Simulation summary

cubic CaZn13 (space group #226) by r2SCAN → d_NN(Zn–Zn) 2.51 Å, NN Ca–Zn separation 3.49 Å
rhombohedral Ti2V3Ru (space group #166) by r2SCAN → average QTAIM atomic volume of Ti 11.4 Å^3, average QTAIM atomic volume of V 14.2 Å^3, average QTAIM atomic volume of Ru 23.1 Å^3